1. AuCu3-type ScIn3 (Pm-3m): PBEsol compression modulus 65 GPa
2. Fe (Fm-3m): r2SCAN (remark: doubtful) compression modulus 315 GPa [experiment: Fe (α, bcc, Im-3m): bulk modulus 173 GPa (single crystal, 298 K, derived from measured single-crystal elastic constants)]